- Ti6NO in #148: r2SCAN+rVV10 (remark: doubtful: it includes the strain energy of another functional's geometry) formation energy from the elements -1.35 eV/atom